DFT results

orthorhombic InGaPAs in Pmm2, #25, (001) plane strained biaxially by +1.6%
functional: PBEsol
strain energy E$_{s}$: 3.546 meV per atom
average of the two in-plane principal stresses (tension taken as positive): 1.495 GPa

hexagonal TiPdNiAl in P-6m2, #187, (10-10) plane strained biaxially by -1%
functional: PBEsol
strain energy E$_{s}$: 2.670 meV per atom
average of the two in-plane principal stresses (tension taken as positive): -2.884 GPa

cubic TaC, (001) plane strained biaxially by -1.6%
functional: MACE-MPA-0 (machine-learned potential)
strain energy E$_{s}$: 15.74 meV per atom
average of the two in-plane principal stresses (tension taken as positive): -14.64 GPa

orthorhombic TiRu$_{6}$Si$_{5}$ in Cmmm, #65, uniaxial strain ε = +0.5% along [010]
functional: MACE-MPA-0 (machine-learned potential)
strain energy E$_{s}$: 0.312 meV per atom
uniaxial stress (+ tensile, − compressive): 1.555 GPa